[PBE0-D3(BJ)//ωB97X-D3(BJ)] gas-phase dissociative electron attachment e⁻ + MoCp2F → MoCpF⁻ + Cp (remark: not checked against measurements): thermochemical onset at 0 K = 2.90 eV
[PBE0-D3(BJ)//ωB97X-D3(BJ)] reaction SiHFBr(g) + e⁻ → SiHBr⁺(g) + F⁻(g) + e⁻ (remark: not checked against measurements): thermochemical onset at 0 K = 10.74 eV
[CCSD(T)//ωB97X-D3(BJ)] gas-phase DEA reaction CrOBr2 + e⁻ → CrBr2 + O⁻ (remark: not checked against measurements; some of this molecule's thresholds have a large triples correction; spin-contaminated): thermochemical onset at 0 K = 3.59 eV
[r²SCAN-D4//ωB97X-D3(BJ)] dissociative electron ionisation of an isolated CoCl(CO)3 molecule into Co(CO)3⁺, atomic chlorine and 2 outgoing electrons (remark: not checked against measurements; a ground state's spin is unsure): thermochemical onset at 0 K = 11.18 eV
[r²SCAN-D4//ωB97X-D3(BJ)] gas-phase ion-pair formation e⁻ + GeH3(OiPr) → GeH3⁻ + OiPr⁺ (rearranged) + e⁻ (remark: not checked against measurements): thermochemical onset at 0 K = 7.60 eV
[PBE0-D3(BJ)//ωB97X-D3(BJ)] the gas-phase dissociative ionization e⁻ + ZrCpH2 → ZrH2 + Cp⁺ + 2 e⁻ (remark: not checked against measurements): thermochemical onset at 0 K = 12.84 eV
[PBE0-D3(BJ)//ωB97X-D3(BJ)] gas-phase dissociative ionization e⁻ + Si(vinyl)Cl3 → Si(vinyl)Cl2⁺ + Cl + 2 e⁻ (remark: not checked against measurements): thermochemical onset at 0 K = 11.79 eV
[B2GP-PLYP-D3(BJ)//ωB97X-D3(BJ)] gas-phase dissociative ionization e⁻ + GeMe3(vinyl) → GeMe2(vinyl)⁺ + CH3 + 2 e⁻ (remark: not checked against measurements): thermochemical onset at 0 K = 9.50 eV
[r²SCAN-D4//ωB97X-D3(BJ)] gas-phase dissociative electron attachment e⁻ + MoO2Cl2(NMe3) → MoO2Cl(NMe3) + Cl⁻ (remark: not checked against measurements): thermochemical onset at 0 K = -0.02 eV
[PBE0-D3(BJ)//ωB97X-D3(BJ)] dissociative electron capture by gaseous GaFI to give GaI⁻ and atomic fluorine (remark: not checked against measurements): thermochemical onset at 0 K = 2.68 eV
[PBE0-D3(BJ)//ωB97X-D3(BJ)] gas-phase dissociative electron attachment e⁻ + SiH2(OMe)2 → SiH2(OMe)⁻ + OCH3 (remark: not checked against measurements): thermochemical onset at 0 K = 3.51 eV
[r²SCAN-D4//ωB97X-D3(BJ)] reaction FeOBr2(g) + e⁻ → FeOBr⁺(g) + Br⁻(g) + e⁻ (remark: not checked against measurements): thermochemical onset at 0 K = 8.73 eV
[B2GP-PLYP-D3(BJ)//ωB97X-D3(BJ)] gas-phase ion-pair formation e⁻ + SiMeI2 → SiI2⁻ + CH3⁺ + e⁻ (remark: not checked against measurements): thermochemical onset at 0 K = 10.15 eV
[B2GP-PLYP-D3(BJ)//ωB97X-D3(BJ)] the gas-phase dissociative ionization e⁻ + BuPO3H2 → nBu⁺ (rearranged) + PO(OH)2 + 2 e⁻, parent molecule: butylphosphonic acid (remark: not checked against measurements): thermochemical onset at 0 K = 10.89 eV
[B2GP-PLYP-D3(BJ)//ωB97X-D3(BJ)] gas-phase dissociative ionization e⁻ + InHEt2 → InEt2 + H⁺ + 2 e⁻ (remark: not checked against measurements): thermochemical onset at 0 K = 16.45 eV
[PBE0-D3(BJ)//ωB97X-D3(BJ)] dissociative electron ionisation of an isolated LaHCl2 molecule into LaHCl⁺, atomic chlorine and 2 outgoing electrons (remark: not checked against measurements): thermochemical onset at 0 K = 11.06 eV
[PBE0-D3(BJ)//ωB97X-D3(BJ)] dissociative electron ionisation of an isolated GaCl2(NH2) molecule into GaCl(NH2)⁺, atomic chlorine and 2 outgoing electrons (remark: not checked against measurements): thermochemical onset at 0 K = 11.75 eV
[CCSD(T)//ωB97X-D3(BJ)] the gas-phase ion-pair formation e⁻ + GeClI → GeCl⁺ + I⁻ + e⁻ (remark: not checked against measurements): thermochemical onset at 0 K = 7.12 eV
[B2GP-PLYP-D3(BJ)//ωB97X-D3(BJ)] the gas-phase ion-pair formation e⁻ + Ir(EtCp)(CO) → Ir(EtCp)⁻ + CO⁺ + e⁻ (remark: not checked against measurements; a ground state's spin is unsure): thermochemical onset at 0 K = 16.04 eV
[ωB97M-V//ωB97X-D3(BJ)] gas-phase ion-pair formation e⁻ + GaCl2(OMe) → GaCl2⁻ + OCH3⁺ (rearranged) + e⁻ (remark: not checked against measurements): thermochemical onset at 0 K = 7.63 eV
[ωB97M-V//ωB97X-D3(BJ)] electron-impact ion-pair formation from gas-phase AlH(NiPr2) yielding AlH⁻ and rearranged NiPr2⁺ (remark: not checked against measurements): thermochemical onset at 0 K = 7.28 eV
[B2GP-PLYP-D3(BJ)//ωB97X-D3(BJ)] dissociative electron capture by B(SH)3 in the gas phase giving B(SH)2 + SH⁻ (remark: not checked against measurements): thermochemical onset at 0 K = 2.07 eV
[B2GP-PLYP-D3(BJ)//ωB97X-D3(BJ)] dissociative electron capture by gaseous PtOBr2 to give PtBr2⁻ and atomic oxygen (remark: not checked against measurements; a ground state's spin is unsure): thermochemical onset at 0 K = -0.93 eV
[PBE0-D3(BJ)//ωB97X-D3(BJ)] the gas-phase ion-pair formation e⁻ + GaH2(SMe) → GaH(SMe)⁺ + H⁻ + e⁻ (remark: not checked against measurements): thermochemical onset at 0 K = 9.52 eV